DFT results

1. rutile TiO2 with 2 Gd for Ti and 1 O vacancy in 16 formula units, lowest arrangement found, stress-free, space group P1, the ideal rutile cell's axes a ≤ b: PBEsol on r²SCAN+rVV10 geometries (remark: not checked against measurements; the rutile cell is partly reconstructed; the rutile cell can't hold a distortion that may lower it) mean Born effective charge Z*$_{aa}$ of O -2.81 e, average Z*$_{bb}$(O) -2.78 e, mean O Born charge Z* parallel to the c axis -3.29 e
2. rutile TiO$_{2}$ supercell (8 formula units) containing 1 interstitial H plus 1 Al substituting for Ti, coherent (110) epitaxy on RuO$_{2}$, most stable of the configurations tested, P1, ideal rutile setting with a ≤ b: PBEsol on r²SCAN+rVV10 geometries (remark: not checked against measurements) mean Born effective charge Z*$_{aa}$ of O -2.84 e, average Z*$_{bb}$(O) -2.89 e, mean O Born charge Z* parallel to the c axis -3.13 e, mean Born effective charge Z*$_{aa}$ of H 0.72 e, average Z*$_{bb}$(H) 0.59 e, mean H Born charge Z* parallel to the c axis 0.46 e
3. anatase TiO$_{2}$:Hf (3 Hf_Ti per 8 f.u.), one special quasirandom structure, stress-free, space group P2, axes of the ideal anatase cell ordered a ≤ b: PBEsol on r²SCAN+rVV10 geometries (remark: not checked against measurements) mean Born effective charge Z*$_{aa}$ of O -3.01 e, average Z*$_{bb}$(O) -3.01 e, mean O Born charge Z* parallel to the c axis -2.67 e
4. zinc-doped TiO$_{2}$ anatase (1 Zn in place of titanium and 1 vacant oxygen site in 12 formula units), most stable of the configurations considered, cell and ions relaxed without stress, Cm (No. 8), a ≤ b along the ideal anatase axes: PBEsol on r²SCAN+rVV10 geometries (remark: not checked against measurements) mean Born effective charge Z*$_{aa}$ of O -3.13 e, average Z*$_{bb}$(O) -2.86 e, mean O Born charge Z* parallel to the c axis -2.80 e
5. (Ba, F) co-doped rutile TiO$_{2}$ with 1 Ba replacing Ti and 2 F replacing O in 16 formula units, energetically most favorable arrangement found, stress-free (P1), referred to the ideal rutile cell with a ≤ b: PBEsol on r²SCAN+rVV10 geometries (remark: not checked against measurements; the rutile cell is partly reconstructed; the rutile cell can't hold a distortion that may lower it) mean Born effective charge Z*$_{aa}$ of O -2.83 e, average Z*$_{bb}$(O) -2.78 e, mean O Born charge Z* parallel to the c axis -3.38 e, mean Born effective charge Z*$_{aa}$ of F -1.61 e, average Z*$_{bb}$(F) -1.68 e, mean F Born charge Z* parallel to the c axis -2.07 e
6. rutile TiO$_{2}$ supercell (8 formula units) containing 1 oxygen vacancy and 1 Ca substituting for Ti, most stable ordering identified (Cm), optimized at zero stress, undistorted rutile axes labeled so that a ≤ b: PBEsol on r²SCAN+rVV10 geometries (remark: not checked against measurements) mean Born effective charge Z*$_{aa}$ of O -2.60 e, average Z*$_{bb}$(O) -2.60 e, mean O Born charge Z* parallel to the c axis -2.99 e
7. Ca$_{3}$Ti$_{2}$O$_{7}$ (Ruddlesden-Popper), (001) film at -2% biaxial strain, space group Cmc21, the ideal Ruddlesden-Popper cell's axes a ≤ b: PBEsol on r²SCAN+rVV10 geometries (remark: not checked against measurements) mean Born effective charge Z*$_{aa}$ of O -3.01 e, average Z*$_{bb}$(O) -3.01 e, mean O Born charge Z* parallel to the c axis -2.76 e
8. NaCl-type MgO with 2 Sr substituted for Mg per 16 formula units, one quasi-random cell, stress-free, space group Fmmm, pseudocubic axes a ≤ b ≤ c: PBEsol on r²SCAN+rVV10 geometries (remark: not checked against measurements) mean Born effective charge Z*$_{aa}$ of O -2.07 e, average Z*$_{bb}$(O) -2.07 e, mean O Born charge Z* parallel to the c axis -2.06 e